Calculated properties

Calculations on WMoSeTeS2 in P3m1 with PET-OMat-S (machine-learned potential) (remark: doubtful: it includes the strain energy of another functional's geometry) yield an energy of mixing from WMoSeTe3 and WMoSeS3 in the P3m1 structure of 17.50 meV/atom.